Simulation summary

* NbW$_2$S$_5$Se, 2D form: GFN1-xTB (tight binding) density of states within about 0.2 eV of the Fermi level 0.633 states/eV per atom
* PtPd$_2$NiGe$_4$ (Pm), (001) biaxial strain, ε = -1.5%: PBE volume 15.8 Å³ per atom
* hexagonal diamond Si (P63/mmc), +1.5% biaxial strain in the (0001) plane: SCC-DFTB (tight binding) electron effective mass 0.09 electron masses; vs experiment: unstrained Si (phase not stated): electron mass 0.19 m_e (light electrons (smaller of two masses))
* WVS2Se2 (No. 187), uniaxially strained by -1% along [1-100]: LDA magnetic moment 0.00 μB per atom
* NaVOF$_3$ (C2/m): PBE+U lattice constant a 13.39 Å, lattice constant b 7.490 Å, lattice constant c 6.694 Å, β of the conventional cell 103.1 °
* PbTiO$_3$ (R3m), uniaxial strain ε = +2% along [0001]: PBEsol energy relative to the unstrained cell 2.384 meV/atom, uniaxial stress, positive in tension 3.386 GPa
* ZnCr$_2$O$_4$ (Fd$\bar{3}$m), under biaxial strain of +2.4% in the (001) plane, other dimensions fixed: MACE-MPA-0 (machine-learned potential) (remark: not the ground state) energy relative to the unstrained cell 13.21 meV/atom, mean in-plane stress, positive in tension 7.759 GPa
* HfMoS$_2$Te$_2$ (P3m1): rev-vdW-DF2 formation energy -0.79 eV per atom
* Co$_2$IrNiAs$_2$ (P$\bar{6}$2m), (0001) biaxial strain, ε = -2%: PBE lattice constant a 6.296 Å, lattice constant c 6.905 Å, density 10.90 g/cm³, mean distance to the nearest neighbour 2.366 Å, shortest distance from Co to its first shell of neighbours 2.436 Å, longest distance from Co to its first shell of neighbours 3.100 Å
* GaH$_2$F (P4/mmm): PW91 bulk modulus 63 GPa
* MgCd$_2$SnO$_4$ (P3m1): revTPSS (remark: doubtful: it includes the strain energy of another functional's geometry) formation energy -1.30 eV per atom
* Hg$_4$Cr$_2$As$_3$I$_3$ (Pm), (100) biaxial strain, ε = -1.5%: PBEsol theoretical band gap 0.00 eV
* Sn2PtS3Se3 (Cm), +0.8% biaxial strain in the (001) plane: rVV10 theoretical smallest direct gap 0.785 eV
* MoReS2Te2 (P3m1), +1% biaxial strain in the (0001) plane: PBE+D3(BJ) volume 20.4 Å³ per atom
* Nd2CuO4-type La$_2$PdO$_4$: PBEsol density 7.412 g/cm³, mean distance to the nearest neighbour 2.101 Å, lattice constant a 3.930 Å, lattice constant c 13.00 Å, mean distance from the Pd site to its 4 nearest neighbours 1.965 Å; vs experiment: density 7.177 g/cm³ (powder, X-ray), a = 4.055, c = 12.62 Å (powder)
* Ti2V2Si3Pd (Pm): PBEsol density of states within about 0.2 eV of the Fermi level 0.745 states/eV per atom
* Mn$_3$AlC (Pm$\bar{3}$m): SevenNet-0 (machine-learned potential) volume 11.0 Å³ per atom
* Ba$_2$SrTi$_3$O$_9$ (P4/mmm), uniaxial strain ε = -4.5% along [100]: rigid-ion Morse (force field) energy relative to the unstrained cell 13.09 meV/atom, uniaxial stress, positive in tension -7.758 GPa
* YSc$_2$In$_2$N$_5$ (Cmcm): PBEsol (remark: doubtful: it includes the strain energy of another functional's geometry) formation energy -1.07 eV per atom
* In$_2$GaAlSb$_4$ (R3m), uniaxial strain ε = -0.5% along [11$\bar{2}$0]: PBE lattice constant c 44.62 Å, density 5.088 g/cm³, mean distance to the nearest neighbour 2.739 Å, shortest distance from Sb to its first shell of neighbours 2.692 Å, longest distance from Sb to its first shell of neighbours 2.870 Å
* Ga$_6$PAs$_2$Sb$_3$ (Pm): PBE shortest distance from As to its first shell of neighbours 2.475 Å, longest distance from As to its first shell of neighbours 2.537 Å
* InBSb2 (P3m1): PBEsol density 6.060 g/cm³, mean distance to the nearest neighbour 2.426 Å, lattice constant a 4.041 Å, lattice constant c 7.152 Å, mean distance from the Sb site to its first shell of neighbours 2.389 Å
* ZnGeSn$_2$N$_4$ (I$\bar{4}$), under biaxial strain of -2.4% in the (001) plane, other dimensions fixed: PBEsol density of states within about 0.2 eV of the Fermi level 0.217 states/eV per atom, energy relative to the unstrained cell 15.79 meV/atom, mean in-plane stress, positive in tension -7.562 GPa
* HfSi$_3$C$_2$Ge$_2$ (P3m1): PBE formation energy 0.10 eV per atom